Simulation summary

crystal  system  theory  remark  result
surface reaction N<sub>2</sub>(ad) → 2 N(ad) on Mo(110) with coadsorbed NH (7.1 nm⁻²)  in-plane cell area 1.12 nm²  harmonic transition-state theory on r2SCAN+rVV10//rev-vdW-DF2  the same calculation in rev-vdW-DF2 missed its lab check on clean surfaces' barriers; the layer has a lower arrangement that the search missed; the layer rearranges into a higher form than its reference, and a lower one may exist; the search may have missed a lower arrangement of the layer  log10 of the forward rate constant in s⁻¹ at 200 °C 5.1; log10 of the forward rate constant in s⁻¹ at 300 °C 6.5; log10 of the forward rate constant in s⁻¹ at 400 °C 7.5; common logarithm of the rate constant of the back reaction in s⁻¹ per site, at 300 °C and unit coverages -13.4
reaction CF3C(O)2CHC(CF3)O* → hfac* + O* on Ir(111)  hfac: hexafluoroacetylacetonate  harmonic transition-state theory on optB88-vdW//rev-vdW-DF2  the same calculation in rev-vdW-DF2 missed its lab check on barriers  log10 of the forward rate constant in s⁻¹ at 200 °C 5.5; log10 of the forward rate constant in s⁻¹ at 300 °C 6.8; log10 of the forward rate constant in s⁻¹ at 400 °C 7.7; common logarithm of the rate constant of the back reaction in s⁻¹ per site, at 300 °C and unit coverages 5.3
the reaction CH2CHCH* → CHCHCH* + H* on Rh(211)  -  harmonic transition-state theory on RPBE//rev-vdW-DF2  -  log10 of the forward rate constant in s⁻¹ at 200 °C 7.4; log10 of the forward rate constant in s⁻¹ at 300 °C 8.4; log10 of the forward rate constant in s⁻¹ at 400 °C 9.1; common logarithm of the rate constant of the back reaction in s⁻¹ per site, at 300 °C and unit coverages 6.6
reaction Ru(EtCp)(dmpd)* → Ru(cyclo[C(CHCH3)CHCHCHCH])(dmpd)* + H* on Ru(0001) precovered with 7.5 O per nm²  1.59 nm² cell, dmpd: 2,4-dimethylpentadienyl  harmonic transition-state theory on optB88-vdW//rev-vdW-DF2  the same calculation in rev-vdW-DF2 missed its lab check on clean surfaces' barriers; the barrier may be too high, as the path starts above the reactants' lowest state; may be too fast, as any rise to the separated fragments isn't counted  log10 of the forward rate constant in s⁻¹ at 200 °C 4.0; log10 of the forward rate constant in s⁻¹ at 300 °C 5.6; log10 of the forward rate constant in s⁻¹ at 400 °C 6.7
the reaction Al(N(CH3)2)Br* → AlBr* + N(CH3)2* on Al/Sc-terminated Al3Sc(111)  -  harmonic transition-state theory on RPBE//rev-vdW-DF2  no saddle was found on the path  log10 of the forward rate constant in s⁻¹ at 200 °C 8.8; log10 of the forward rate constant in s⁻¹ at 300 °C 9.9; log10 of the forward rate constant in s⁻¹ at 400 °C 10.6; common logarithm of the rate constant of the back reaction in s⁻¹ per site, at 300 °C and unit coverages 12.2
the reaction AlH2(Me-amd)* → AlH2* + Me-amd* on Al/Co-terminated CoAl(110)  Me-amd: N,N'-dimethylacetamidinate  harmonic transition-state theory on RPBE//rev-vdW-DF2  the path may rise further; a much lower path may exist; only an estimate, as no saddle converged  log10 of the forward rate constant in s⁻¹ at 200 °C -13.8; log10 of the forward rate constant in s⁻¹ at 300 °C -9.7; log10 of the forward rate constant in s⁻¹ at 400 °C -6.9; common logarithm of the rate constant of the back reaction in s⁻¹ per site, at 300 °C and unit coverages 4.2; common logarithm of the reaction probability per molecule striking the surface from the gas at 300 °C -3.1
the reaction MoO2Cl2* + H* → MoO2Cl* + HCl* on Si-terminated tetragonal MoSi2(112)  -  harmonic transition-state theory on optB88-vdW//rev-vdW-DF2  the same calculation in rev-vdW-DF2 missed its lab check on barriers; a lower path, on which other bonds change too, may exist; only an estimate, as no saddle converged  log10 of the forward rate constant in s⁻¹ at 200 °C, per site at unit coverages -10.5; log10 of the forward rate constant in s⁻¹ at 300 °C, per site at unit coverages -6.3; log10 of the forward rate constant in s⁻¹ at 400 °C, per site at unit coverages -3.3
reaction TiCpNCl2* → TiNCl2* + (Cp)* on N/Ti-terminated TiN(100)  -  harmonic transition-state theory on optB88-vdW//rev-vdW-DF2  the same calculation in rev-vdW-DF2 missed its lab check on barriers  log10 of the forward rate constant in s⁻¹ at 200 °C -5.7; log10 of the forward rate constant in s⁻¹ at 300 °C -2.5; log10 of the forward rate constant in s⁻¹ at 400 °C -0.3; common logarithm of the rate constant of the back reaction in s⁻¹ per site, at 300 °C and unit coverages -4.1
reaction cyclo[CH2CH2CHCHCH]* → CpH* + H* on Mo/N-terminated β-Mo2N(001)  -  harmonic transition-state theory on r2SCAN+rVV10//rev-vdW-DF2  the same calculation in rev-vdW-DF2 missed its lab check on barriers  log10 of the forward rate constant in s⁻¹ at 200 °C 9.6; log10 of the forward rate constant in s⁻¹ at 300 °C 10.3; log10 of the forward rate constant in s⁻¹ at 400 °C 10.7; common logarithm of the rate constant of the back reaction in s⁻¹ per site, at 300 °C and unit coverages 5.9
SiH<sub>2</sub>Cl<sub>2</sub>(ads) → SiHCl<sub>2</sub>(ads) + H(ads) on C54 TiSi<sub>2</sub>(111) (Si termination, N(CH<sub>3</sub>)<sub>2</sub> precoverage 3.7 nm⁻²)  in-plane cell area 1.36 nm²  harmonic transition-state theory on optB88-vdW//rev-vdW-DF2  the same calculation in rev-vdW-DF2 missed its lab check on clean surfaces' barriers; an adsorbed state may be short-lived; it may split as it lands; the layer rearranges into a higher form than its reference, and a lower one may exist  log10 of the forward rate constant in s⁻¹ at 200 °C 7.1; log10 of the forward rate constant in s⁻¹ at 300 °C 7.9; log10 of the forward rate constant in s⁻¹ at 400 °C 8.5
CH<sub>2</sub>C(CH<sub>2</sub>)N(a) → CH<sub>2</sub>CN(a) + CH<sub>2</sub>(a) at the Si-terminated CoSi<sub>2</sub>(111) surface  -  harmonic transition-state theory on rev-vdW-DF2  this method missed its lab check on barriers  log10 of the forward rate constant in s⁻¹ at 200 °C -4.5; log10 of the forward rate constant in s⁻¹ at 300 °C -1.3; log10 of the forward rate constant in s⁻¹ at 400 °C 1.0; common logarithm of the rate constant of the back reaction in s⁻¹ per site, at 300 °C and unit coverages 4.8
reaction Cu(hfac)* → Cu* + hfac* on Cu(111)  hfac: hexafluoroacetylacetonate  harmonic transition-state theory on RPBE//rev-vdW-DF2  -  log10 of the forward rate constant in s⁻¹ at 200 °C 1.6; log10 of the forward rate constant in s⁻¹ at 300 °C 3.6; log10 of the forward rate constant in s⁻¹ at 400 °C 5.0; common logarithm of the rate constant of the back reaction in s⁻¹ per site, at 300 °C and unit coverages 12.4
SiH<sub>2</sub>SiH<sub>2</sub>* dissociation to 2 SiH<sub>2</sub>* on the Si termination of Mo<sub>5</sub>Si<sub>3</sub>(110)  -  harmonic transition-state theory on RPBE//rev-vdW-DF2  the saddle has no imaginary mode on a rigid slab  log10 of the forward rate constant in s⁻¹ at 200 °C 9.0; log10 of the forward rate constant in s⁻¹ at 300 °C 9.6; log10 of the forward rate constant in s⁻¹ at 400 °C 10.0; common logarithm of the rate constant of the back reaction in s⁻¹ per site, at 300 °C and unit coverages 8.6